compound  symmetry  case  functional  remark  result
CoAlSi  F-43m  -  GGA-PBEsol  -  frequency of the lowest Γ-point optical mode (negative values denote imaginary frequencies) 294.4 cm-1; electron-phonon coupling constant λ 0.629; electron mean free path (EMFP) at 300 K 5.188 nm
Ca2Pd3Si  R-3m  -  SCAN  -  D(E) averaged from about 0.2 eV below to about 0.2 eV above EF 0.298 states/eV per atom
Gd2BiO2  I4/mmm  +1% strain along [001], no Poisson relaxation  MACE-MPA-0 (machine-learned potential)  -  frequency of the lowest Γ-point optical mode (negative values denote imaginary frequencies) 46.04 cm-1
Ga3AlSb4  P-43m  -  r2SCAN meta-GGA  doubtful: the differences between the cells may be largely numerical noise or rounding  frequency of the lowest Γ-point optical mode (negative values denote imaginary frequencies) 41.10 cm-1
SrPbS2O8  P-3m1  on the lattice of SrCaS2O8  HSE06 hybrid DFT  -  calculated minimum direct energy gap 5.856 eV
Ti2Ta5Nb  I4/mmm  -  PBEsol+DMFT  -  largest long-lived d-shell local moment in the paramagnetic state 0.250 μB; largest unscreened (instantaneous) d-shell local moment 1.722 μB; quasiparticle mass enhancement 1.089
MoMn2Al  Fm-3m  -  MACE-MPA-0 (machine-learned potential)  without LO-TO splitting  top zone-centre optical mode 348 cm-1
K2ThIBr5  Cm  -  LAK  doubtful: it includes the strain energy of another functional's geometry  formation energy per atom -2.10 eV atom⁻¹